Within r2SCAN meta-GGA, Pd₉Au₂Zn [P4/mmm, tetragonal] is found to have a mean atomic volume of 15 Å^3/atom. Zr₃NiAu₂Al₃ [P-62m, hexagonal] was studied in r2SCAN meta-GGA, where its mean atomic volume equals 18 Å^3/atom.